Sb<sub>4</sub>Se<sub>3</sub>Te<sub>3</sub> in Cm, No. 8, 2D form, 2 layers | HSE06+D3(BJ) (remark: doubtful) | electron affinity: 4.93 eV
HfTiNbN<sub>3</sub>(110) slab in I4mm, No. 107, 8.7 Å film | DFT-PBEsol | mean distance to the nearest neighbour: 2.105 Å | distance between the film's outermost nuclei: 6.989 Å | shortest distance between two atoms: 2.025 Å
HfSeTe in P3m1, No. 156, 2D form, 1 layer | LDA (VWN) | density of states within about 0.2 eV of the Fermi level: 0.245 states/eV per atom
MgCdZn<sub>2</sub>Te<sub>4</sub>(010) slab in Cm, No. 8, 4.5 Å film | WC | ionization energy: 5.56 eV
RbKTiCl<sub>6</sub> in F-43m, No. 216, vanadium dopant on a Ti site, 1 in 4 | DFT-PBEsol | net spin moment of the cell: 1 μB | largest spin moment on one atom: 0.970 μB
MoWSi4 in Cmmm | DFT-PBEsol | lattice constant a: 4.522 Å | lattice constant b: 7.822 Å | lattice constant c: 4.524 Å | density: 8.139 g/cm³ | mean distance to the nearest neighbour: 2.591 Å | shortest distance between two atoms: 2.583 Å
ZrNbCN(11-20) slab in P3m1, No. 156, 6.2 Å film | DFT-PBEsol | work function: 3.64 eV
cubic palladium diselenide, Br dopant on a Se site, 1 in 16 | rVV10 | lattice constant a: 6.344 Å | mean distance from the doped site to its 4 nearest neighbours: 2.812 Å | change in volume per atom: 0.383 %
rhombohedral LaAlO3 in R-3c, (11-20) surface, 5.4 Å film | DFT (r2SCAN) | surface energy: 1.36 J/m²
PtCoO<sub>2</sub>(11-20) slab in R-3m, No. 166, 5.7 Å film | rev-vdW-DF2 | work function: 5.14 eV
Si<sub>3</sub>Ge<sub>2</sub>Sn(11-20) slab in P3m1, No. 156, 6.0 Å film, hydrogen-capped | HSE06@PBE | computed smallest direct gap: 2.096 eV
Sc<sub>3</sub>In<sub>2</sub>N<sub>5</sub> in R-3m, No. 166 | DFT (r2SCAN) | computed widest gap near the Fermi level: 1.599 eV | computed gap between filled and empty levels: 1.599 eV